Task: estimate the DFT (LDA) result for Ti2La2O7 [C2/m, no. 12].
Answer: hole mass (harmonic mean over directions) 1.477 m_e

Task: estimate the TASK result for Cd2Hg2SSe3 [P3m1].
Answer: hole mass (harmonic mean over directions) 0.204 m_e

Task: estimate the optB86b-vdW result for Po3Se2S4 [P1].
Answer: hole mass (harmonic mean over directions) 0.277 m_e

Task: estimate the DFT-r2SCAN result for ZnCdMgTeSe2 [C2, no. 5].
Answer: hole mass (harmonic mean over directions) 0.365 m_e, highest zone-centre vibration of the computed cell 299.4 cm⁻¹ and energy of mixing from MgCdZnSe3 and MgCdZnTe3 in the Imm2 structure 8.225 meV/atom

Task: estimate the PBEsol+D3 result for CaAs2S4 [R-3m, no. 166].
Answer: hole mass (harmonic mean over directions) 0.416 m_e

Task: estimate the DFT-PBEsol result for BaGe2O5 [C2/c].
Answer: hole mass (harmonic mean over directions) 3.086 m_e

Q: What does DFT-r2SCAN give for YBO2S [Cmc21, no. 36] (remark: doubtful)?
A: The hole mass (harmonic mean over directions) is 0.957 m_e.

Q: What does DFT-HSE06 give for TiBaN2 [P4/nmm, no. 129] (remark: doubtful)?
A: The hole mass (harmonic mean over directions) is 0.796 m_e.

Task: estimate the r2SCAN+D3(BJ) result for YHBrI [P63mc, no. 186].
Answer: hole mass (harmonic mean over directions) 0.930 m_e

Q: What does r2SCAN+rVV10 give for Al4InN5 [R-3m, no. 166]?
A: The hole mass (harmonic mean over directions) is 0.827 m_e.

Task: estimate the DFT-PBEsol result for Al2LuYO6 [R-3, no. 148].
Answer: hole mass (harmonic mean over directions) 1.232 m_e, shear modulus (Hill average) 83.21 GPa, Young's modulus (Hill average) 212.3 GPa, elastic constant C11 315.7 GPa and elastic constant C12 116.9 GPa

Task: estimate the DFT-PBEsol result for Hg2CdMgTe4 [P-42m, no. 111] (remark: doubtful: the gap is so narrow that the bands may be inverted).
Answer: hole mass (harmonic mean over directions) 0.082 m_e